Simulation summary

PET-OMAD-S (machine-learned potential) run on lanthanum silver gold silicide La4AgAu3Si4 [#44] finished: volume = 22.5 Å3/atom
r2SCAN run on Zn8S6TeSe [#6] finished: volume = 21.0 Å3/atom
SevenNet-l3i5+D3(BJ) (machine-learned potential) run on lithium silver oxide Li5AgO4 [#12] finished: volume = 10.1 Å3/atom
PBEsol run on intermetallic Ca5RhPd4 [#123] finished: volume = 20.4 Å3/atom
PBEsol run on ordered Mn3Al0.25Ga0.75 [#229] finished: volume = 11.5 Å3/atom
PET-OMat-S (machine-learned potential) run on Pt2Pd2Sn [C2/m] finished: volume = 16.3 Å3/atom
HSE06+D3 run on ordered PtS1.5Se0.5 [#10] finished: volume = 19.3 Å3/atom
HSE06+D3 run on Hf2ZrTiPt4S16 [#12] finished: volume = 20.5 Å3/atom